Calculated properties

alpha-Al2O3 (R-3c), O–Ga complex (O_i–Ga_Al), charge -1, spin 1/2, about C1 symmetry, nucleus: O with 4 Al at 1.83 to 1.99 Å, 2.18 Å from the atom with the most spin; PBEsol on HSE06 geometries (remark: this charge is never the stable one); ¹⁷O isotropic hyperfine coupling constant -27.4 MHz; ¹⁷O dipolar hyperfine coupling T (A∥ = a_iso + 2T) -8.32 MHz; nuclear quadrupole coupling constant of ¹⁷O 1.86 MHz; spin density integrated over the atom's Voronoi cell 0.048 electrons
monoclinic HfO2 (P2_1/c), Lu–F complex (LuHf–FO), charge -1, spin 1/2, on the O site with 3 Hf at a mean 2.08 Å, about C1 symmetry, nucleus: O with 4 Hf at 2.12 to 2.29 Å, 2.13 Å from the atom with the most spin; PBEsol on HSE06 geometries; ¹⁷O isotropic hyperfine coupling constant -1.18 MHz; ¹⁷O dipolar hyperfine coupling T (A∥ = a_iso + 2T) -6.11 MHz; nuclear quadrupole coupling constant of ¹⁷O 0.29 MHz; spin density integrated over the atom's Voronoi cell 0.078 electrons
monoclinic ZrO2 (P21/c), Si on Zr's site next to interstitial H, charge 0, spin 1/2, about C1 symmetry, nucleus: O with 3 Zr at 2.10 to 2.20 Å, 2.63 Å from the atom with the most spin; r2SCAN on HSE06 geometries (remark: this charge is never the stable one; in a test radical the isotropic part was over 25% off the all-electron value); ¹⁷O isotropic hyperfine coupling constant -23.3 MHz; ¹⁷O dipolar hyperfine coupling T (A∥ = a_iso + 2T) -4.11 MHz
ordered Hf0.5Zr0.5O2 (Pc), Mn at the Hf position (MnHf), polar orthorhombic phase, Hf and Zr in alternate (001) planes, charge -1, spin 2, about C1 symmetry, nucleus: O with 2 Zr at 2.07 to 2.17 Å, 1 Hf at 2.15 Å and 1 Mn at 2.44 Å, 2.44 Å from the atom with the most spin; DD-PBE0 on HSE06 geometries; ¹⁷O isotropic hyperfine coupling constant -6.59 MHz; ¹⁷O dipolar hyperfine coupling T (A∥ = a_iso + 2T) -1.74 MHz; nuclear quadrupole coupling constant of ¹⁷O -1.61 MHz; spin density integrated over the atom's Voronoi cell 0.037 electrons
cubic Y2O3, Ge–Ge complex (GeY–GeY), charge +1, spin 1/2, on the Y site with 6 O at a mean 2.28 Å and the Y site with 6 O at a mean 2.28 Å, about C1 symmetry, nucleus: O with 1 Ge at 1.85 Å and 3 Y at 2.36 to 2.47 Å, 1.85 Å from the atom with the most spin; DD-PBE0 on HSE06 geometries (remark: this charge is never the stable one); ¹⁷O isotropic hyperfine coupling constant -32.6 MHz; ¹⁷O dipolar hyperfine coupling T (A∥ = a_iso + 2T) -10.0 MHz; nuclear quadrupole coupling constant of ¹⁷O -4.98 MHz; spin density integrated over the atom's Voronoi cell 0.060 electrons